Calculated properties

We ran PBEsol on HSE06 geometries on a substitutional Y impurity at the Hf site adjacent to the H interstitial (Y_Hf–H_i) in HfO4Zr in #7 (polar o-phase, (001) planes stacked Hf/Zr/Hf/Zr, q = +1, spin state S = 1/2, local symmetry ~C1) and found that its net spin on all the H atoms is 0.00 electrons, its net spin on all the Hf atoms is -0.01 electrons, its net spin on all the O atoms is 1.03 electrons, its net spin on all the Y atoms is 0.00 electrons and its net spin on all the Zr atoms is -0.02 electrons.
When a substitutional Zr impurity at the Y site adjacent to the H interstitial (Zr_Y–H_i) in cubic O3Y2 (defect charge -1, S = 1/2, Y position (6 × O, d_avg = 2.28 Å), ~C1 point symmetry) is calculated with PBEsol on HSE06 geometries, the net spin on all the H atoms is 0.00 electrons, the net spin on all the O atoms is 0.38 electrons, the net spin on all the Y atoms is 0.26 electrons and the net spin on all the Zr atoms is 0.36 electrons.